formula & space group & system & theory & result \\
\hline
NaSrMo$_{2}$O$_{6}$ & P4/mmm & (111) slab & r2SCAN+rVV10 & surface energy σ 1.79 J/m2 \\
MgHg2CdS4 & I-42m & - & derived from a search for surface states (r2SCAN+rVV10) & fraction of the bulk semilocal band gap retained at the surface 100 % \\